Calculated properties

With RPBE//r2SCAN+rVV10, we obtain for the etch step (*O)SiF3 + Cl2(g) → *OCl + SiClF3(g) (Cl2 breaking the last Si-O back bond; once the site has reacted with 1 HF) on amorphous SiO2 surface with an F coverage of 4.1 nm⁻² (site with one Si atom initially bonded to three F (1.56, 1.56, 1.57 Å) and one O (1.60 Å), 1.45 nm² surface cell) (remark: r2SCAN+rVV10 missed its lab check on barriers; a lower path may exist; one patch of a glass that a learned potential made; one site of one small amorphous model; the surface is metastable, as it has a lower form) an activation barrier (from the adsorbed state) of 3.46 eV, a transition-state energy (relative to the separated reactants) of 3.58 eV, a reverse barrier (from the adsorbed products) of 2.30 eV and an overall barrier (largest rise from any state to a later one, desorption included) of 3.58 eV.